Q: What does LAK on r2SCAN geometries give for Ti-doped Zn2SnO4 (P4122), 12.5% Ti_Zn, 3.1×10²¹ cm⁻³ (periodic array of neutral dopants, site beside 6 O, at the undoped r2SCAN lattice, no spin-orbit coupling) (remark: not checked against measurements; dopant states pin the Fermi level, so the carrier count is an estimate)?
A: The EF − EC (rigid-band approximation, undoped host at the same electron concentration) is 1.762 eV and the D(EF) for rigid bands of the pure host at matched electron density is 3.1e+21 per eV per cm³.

Q: What does DFT (r2SCAN) give for crystalline BP (F-43m) containing 6.25 Ge_B impurities per hundred B sites (2.7×10²¹ cm⁻³) (periodic array of neutral dopants, at the undoped r2SCAN lattice, no spin-orbit coupling) (remark: not checked against measurements; the Fermi level is uncertain)?
A: The EF − EC is 0.481 eV.

Q: What does DFT (r2SCAN) give for InAlP2, P-4m2 phase, with 1.56% of P replaced by Te (3.4 × 10^20 cm^-3) (ordered alloy, periodic array of neutral dopants, at the undoped r2SCAN lattice, no spin-orbit coupling) (remark: not checked against measurements)?
A: The EF − EC (rigid-band approximation, undoped host at the same electron concentration) is 0.182 eV and the D(EF) for rigid bands of the pure host at matched electron density is 3.5e+21 per eV per cm³.

Q: What does TASK on r2SCAN geometries give for selenium-doped cubic BN (space group F-43m), 6.25% N-site substitution, 5.3×10²¹ cm⁻³ (periodic array of neutral dopants, at the undoped r2SCAN lattice, no spin-orbit coupling) (remark: not checked against measurements)?
A: The EF − EC (rigid-band approximation, undoped host at the same electron concentration) is 1.193 eV and the D(EF) for rigid bands of the pure host at matched electron density is 7.5e+21 per eV per cm³.